{"compound": "In₄AlNSb₄", "space_group": "R3m", "method": "hybrid DFT (HSE06)", "DOS near EF (about ±0.2 eV) [states/eV per atom]": 0.106}